Simulation summary

AlCo8Nb2Ta (No. 160), +0.5% strain applied along the [0001] axis; PBEsol; mean lateral strain ε_lat: -0.135 %
Ba2TiSnO6 (P4/mmm), +0.75% uniaxial strain along [001]; r2SCAN; mean lateral strain ε_lat: -0.188 %